- HfMn3Nb2 in #123: r2SCAN bulk modulus B 201 GPa
- BeF6KY in #11: r2SCAN NN Be–F separation 1.53 Å, NN Y–F separation 2.24 Å, NN K–F separation 2.73 Å
- In4Ni in #229: r2SCAN per-atom electron population of the occupied Ni(3d) states 8.9, occupied Ni 3d band center relative to the Fermi level -2.13 eV, per-atom electron population of the occupied In(5s) states 1.1, occupied In 5s band center relative to the Fermi level -5.69 eV, per-atom electron population of the occupied In(5p) states 2.0, occupied In 5p band center relative to the Fermi level -3.34 eV
- Cu4HfSi2 in #136: r2SCAN interband part of Im ε(ω) at a photon energy of 3 eV 14, interband part of Im ε(ω) at a photon energy of 5 eV 9.8